Q: What does DFT-PBEsol give for AlCo [R$\bar{3}$m]?
A: The formation enthalpy is -0.25 eV per atom.
In experiments on AlCo (ξ), the formation enthalpy is -110 kJ/mol.

Task: estimate the DFT-PBEsol result for Si$_{5}$CGe$_{4}$ [Imm2].
Answer: formation enthalpy 0.13 eV per atom

Task: estimate the DFT-PBEsol result for MoOS [Cmmm].
Answer: formation enthalpy -1.25 eV per atom

Task: estimate the PET-MAD-S 1.6 (machine-learned potential) result for In2GaAl3N6 [Cm].
Answer: formation enthalpy -0.91 eV per atom

Q: What does MACE-MPA-0 (machine-learned potential) give for Hf$_{2}$BiKS$_{6}$ [P4/mmm]?
A: The formation enthalpy is -1.03 eV per atom.

Q: What does AM05 give for CoP [P6$_{3}$/mmc]?
A: The formation enthalpy is -0.60 eV per atom.
Measurements on CoP (rhomb, Pnma) find a formation enthalpy of -125.5 kJ/mol (298 K).

Q: What does DFT-PBEsol give for GaInPSb [P3m1]?
A: The formation enthalpy is -0.16 eV per atom.

Task: estimate the DFT-r2SCAN result for CdP2 [Pa-3].
Answer: formation enthalpy 0.15 eV per atom

Q: What does DFT (LDA) give for Al$_{4}$In$_{2}$NSb$_{5}$ [P3m1]?
A: The formation enthalpy is -0.05 eV per atom.

Q: What does DFT-PBE give for VTa$_{5}$C$_{4}$ [P$\bar{3}$m1] (remark: doubtful: it includes the strain energy of another functional's geometry)?
A: The formation enthalpy is -0.32 eV per atom.

Q: What does r2SCAN+rVV10 give for ScB$_{2}$N$_{3}$ [C2/m] (remark: doubtful: it includes the strain energy of another functional's geometry)?
A: The formation enthalpy is -1.14 eV per atom.

Task: estimate the DFT (LDA) result for CuInSe2 [P-4m2] (remark: doubtful: it includes the strain energy of another functional's geometry).
Answer: formation enthalpy -0.39 eV per atom
In experiments on CuInSe2 (I-42d), the formation enthalpy is -200 kJ/mol.

Task: estimate the DFT-PBEsol result for Zn$_{4}$SSe$_{2}$Te [P3m1].
Answer: formation enthalpy -0.60 eV per atom

Task: estimate the PBE+D3(BJ) result for ReMoS2Se2 [P-6m2].
Answer: formation enthalpy -0.52 eV per atom

Task: estimate the LAK result for CrPtS4 [P2/m] (remark: doubtful: it includes the strain energy of another functional's geometry).
Answer: formation enthalpy -0.54 eV per atom

Q: What does SCAN give for SnTiPb$_{2}$O$_{6}$ [P4/mmm]?
A: The formation enthalpy is -2.09 eV per atom.